Simulation summary

Within LDA, antifluorite Na$_{2}$Se (+2% biaxial strain in the (110) plane, other dimensions held) is found to have a mean electron mass of 0.21 electron masses.
Ga1 In5 P2 Sb4 (Cm) was studied in PET-MAD-S 1.6+D3(BJ) (machine-learned potential), where its lowest optical phonon at the zone centre (negative if imaginary) equals 31.81 cm⁻¹.
Within PBE, HfNi2Si2 (I4/mmm) (+2.4% biaxial strain in the (001) plane) is found to have a lattice constant a of 3.843 Å, a lattice constant c of 9.446 Å, a density of 8.381 g/cm³, a mean distance to the nearest neighbour of 2.406 Å, a shortest distance from Si to its first shell of neighbours of 2.270 Å and a longest distance from Si to its first shell of neighbours of 2.306 Å.
Li1 Nb1 Se3 (R-3c) was studied in PBE (remark: doubtful: it includes the strain energy of another functional's geometry), where its energy of formation equals -0.7 eV per atom.